{"formula": "amorphous InGaZnO4 with a low mass density of 4.75 g cm⁻³", "case": "O atom (bonded to 1 In and 2 Ga; 3.71 Å from the defect) at interstitial H (charge -1; as H on metal; nearest metals In at 1.7 Å, In at 3.0 Å, Ga at 3.2 Å, In at 3.3 Å and Zn at 3.6 Å)", "xc": "HSE06 on r²SCAN geometries", "remark": "such values missed their lab check; a learned potential made the glass; usually not the lowest form at this charge", "quadrupole coupling C_Q of ¹⁷O [MHz]": 4.30}
{"formula": "amorphous In-Ga-Zn-O (In:Ga:Zn = 3:1:2)", "case": "O atom (bonded to 1 Ga and 3 Zn at 1.89 to 2.11 Å), pristine, quenched model 6", "xc": "DFT (r2SCAN)", "remark": "such values missed their lab check; a learned potential made the glass", "quadrupole coupling C_Q of ¹⁷O [MHz]": -1.93, "field-gradient asymmetry η": 0.47}